Computed values

We ran HSE06 on the (100) facet of VCr7 (I4/mmm, No. 139) (8.0 Å thick layer) and found that its E_vac − EF is 4.93 eV.
When the (101) facet of Mg4AlSn (P4/mmm, No. 123) (15.4 Å thick layer) is calculated with MS-B86bl, the E_vac − EF is 3.51 eV.
When a neutral potassium-on-rubidium antisite defect (site 1 of 2) in Rb2KTlI4 (P2/m, No. 10) (32-atom simulation cell, with respect to the elemental phases) is calculated with SOGGA (remark: doubtful: it includes the strain energy of another functional's geometry), the E_form is 0.10 eV.
We ran HSE06 on Mo2CoNi2Si4 (Imm2) and found that its cell volume per atom is 13.7 A^3/atom.
When Ni substituting for Cu (next to 1 Co, 1 Cu and 6 Sn) in CoAu2Cu3Sn6 (P3m1) (1 in 9) is calculated with r²SCAN+rVV10 (remark: doubtful: it includes the strain energy of another functional's geometry), the substitution energy is -0.40 eV.
When FeCo10Ni (Pmm2, No. 25) is calculated with HSE06 (remark: doubtful: the cell isn't fully relaxed), the total magnetic moment per atom is 1.96 μB per atom.
We ran rev-vdW-DF2 on the (100) facet of TeSe5 (C2, No. 5) (10.5 Å thick layer) and found that its E_vac − E_CBM is 5.12 eV.
We ran HSE06 on Ca2Sn2Se3S (I4/mmm) and found that its calculated E_gap is 0.00 eV.
When Ba5Sb2O2 (C2/m, No. 12) is calculated with r²SCAN, the CBM effective mass is 0.87 mₑ.
We ran HSE06 on Al5As4Sb (C2/m, No. 12) and found that its DOS near EF (about ±0.4 eV) is 0.246 states/eV per atom.
When MgCdCu3Si (P63mc) is calculated with r²SCAN, the cell volume per atom is 14.2 A^3/atom.
When Sr2Pt4Zn3Ga (C222, No. 21) is calculated with GGA-PBEsol, the lattice parameter a is 5.994 Å, the lattice constant b is 6.008 Å and the c-axis length is 10.58 Å.
When a 2D form of WMoSSe3 (P21/m, No. 11) (thickness 1 layer) is calculated with rev-vdW-DF2 (remark: doubtful), the CBM effective mass is 0.71 mₑ.
We ran r²SCAN+SOC on a neutral missing gallium atom in InGaNAs (Pmm2, No. 25) (32-atom simulation cell, with respect to the elemental phases) (remark: doubtful: it includes the strain energy of another functional's geometry) and found that its E_form is 1.71 eV.
We ran LDA on gamma-Ge3N4 and found that its cell volume per atom is 10.0 A^3/atom.
When a neutral missing scandium atom (site 1 of 6) in MgSc3N (P1, No. 1) (30-atom simulation cell, with respect to the elemental phases) is calculated with r²SCAN, the E_form is 3.00 eV.
When the (11-20) surface of TaVB4 (P6/mmm) (7.6 Å film) is calculated with HSE12s (remark: doubtful: it includes the strain energy of another functional's geometry), the surface energy σ is 2.91 J m-2.
We ran HSE06 on a neutral Al-on-Co antisite (14-fold site) in FeCoAl (P3m1) (36-atom cell) and found that its DOS near EF (about ±0.4 eV) is 0.249 states/eV per atom, its spin polarisation in the vicinity of the Fermi level is -1.81 %, its total spin moment per cell is 45.18 μ_B and its largest local magnetic moment (spin contribution) is 3.124 μ_B.
We ran HSE06 on AlIn7 (P-6m2, No. 187) and found that its DOS near EF (about ±0.4 eV) is 0.409 states/eV per atom.
When a neutral H interstitial in Sc2HfRu3 (P4/mmm) (24-atom cell) is calculated with GGA-PBEsol, the DOS near EF (about ±0.4 eV) is 0.600 states/eV per atom.
We ran GGA-PBEsol on FePt5 (P4/mmm) and found that its calculated E_gap is 0.00 eV.
When HfZrIr4 (F-43m, No. 216) is calculated with MACE-MPA-0 (machine-learned potential), the cell volume per atom is 16.9 A^3/atom.
We ran GGA-PBEsol on Ca substituting for Y (next to 1 Sc, 8 Y and 4 Zn) in Y2ScZn (P4mm) (1 in 16) and found that its DOS near EF (about ±0.4 eV) is 1.244 states/eV per atom.
We ran r²SCAN on gold substituting for aluminum in calcium titanate-type MgAl2O4 (1 of 12 replaced) and found that its substitution energy is 10.59 eV.
When a neutral manganese-on-arsenic antisite defect (next to 3 Mn and 6 Nb) in NbMnAs (P-62m, No. 189) (periodic cell with 27 atoms) is calculated with HSE06 (remark: not the ground state), the largest local magnetic moment (spin contribution) is 3.939 μ_B.
We ran r²SCAN on nickel substituting for cobalt in Sc3Co2Ga (P4/mmm, No. 123) (1 of 8 replaced) and found that its DOS near EF (about ±0.4 eV) is 0.425 states/eV per atom, its spin polarisation in the vicinity of the Fermi level is 23.48 %, its total spin moment per cell is 4.465 μ_B and its largest local magnetic moment (spin contribution) is 1.282 μ_B.
We ran r²SCAN+rVV10+SOC on a neutral Sc vacancy in ScZr3N (Pm-3m) (35-atom cell) and found that its DOS near EF (about ±0.4 eV) is 0.826 states/eV per atom.
We ran PET-OMat-S (machine-learned potential) on the (11-20) facet of Ca2LaAg2Ge2 (R-3m, No. 166) (9.1 Å thick layer) and found that its surface energy σ is 0.76 J m-2.
When the (010) surface of Zr5CN4 (Immm) (6.9 Å film) is calculated with GGA-PBEsol, the surface energy σ is 1.63 J m-2.
We ran HSE06@PBE on the (100) facet of Ga5NP4 (Imm2, No. 44) (5.6 Å thick layer) and found that its calculated E_gap is 1.39 eV.
We ran HSE03 on the (110) facet of CaZrIr2 (P4/mmm, No. 123) (4.5 Å thick layer) and found that its DOS near EF (about ±0.2 eV) is 0.407 states/eV per atom.
We ran HSE06+D3(BJ) on a neutral missing sulfur atom (site 3 of 5) in Mo4S5SeTe2 (Pm, No. 6) (24-atom simulation cell, with respect to the elemental phases) (remark: doubtful: it includes the strain energy of another functional's geometry) and found that its E_form is 4.23 eV.